First-principles data

formula	space group	case	measured	functional	result
monoclinic lead yttrium tantalum oxide PbY$_8$Ta$_3$O$_{21}$(20$\bar{1}$)	C2	-	-	r2SCAN	E$_{surf}$ 1.20 J/m2
monoclinic Ag$_2$GeS$_3$	Cc	-	Ag2GeS3 (orthorhombic, Cmc21): density = 4.82 g/cm³ (experimental)	r²SCAN+rVV10	D$_{calc}$ 5.07 g/cm³; energy relative to competing phases -6 meV/atom; E$_{coh}$ per atom 3.56 eV per atom
tetragonal neodymium copper germanide NdCuGe	I4$_1$md	-	-	r2SCAN	average volume per atom 20.9 A^3/atom
tetragonal Ru$_2$TaSn intermetallic	I4/mmm	(112) surface plane, slab: large	-	RPBE	H adsorption energy (RPBE) -0.51 eV; OH adsorption energy using the revised PBE functional of Hammer, Hansen and Nørskov -1.05 eV; difference in adsorption energy (H minus OH) calculated with the RPBE functional 0.54 eV